DFT results

DFT (r2SCAN) gives the V$_{\mathrm{Si}}$-H$_{\mathrm{i}}$ complex in 4H-silicon carbide (4H polytype, charge -2, C1 but nearly Cs symmetry, local vibrational mode: the 2nd highest of 3, a bend or wag of H across its bond to C) a proportion of the vibrational mode's kinetic energy localised on the hydrogen of the defect of 0.76, a fraction of the mode's kinetic energy on a C atom 1.10 Å from the defect's H atom of 0.18 and an inclination to the c axis of the motion of the hydrogen atom in the defect of 59 deg.